Computed values

| Formula | Case | Theory | Remark | BE w.r.t. interstitial H at 8.5 Å into Si (BE > 0 if bound, EF = E_VBM of Si) [eV] |
|---|---|---|---|---|
| vacancy on the Si site with added H near the Si3N4/Si(001) interface | 3.8 Å from interface 1 on the Si side | r2SCAN | one site in one model; the defect moves or rebonds away from this site; includes a wider rearrangement of the stack; the carrier is trapped on other atoms nearby; the passivant doesn't stay bonded at the defect; not checked against measurements | 1.61 |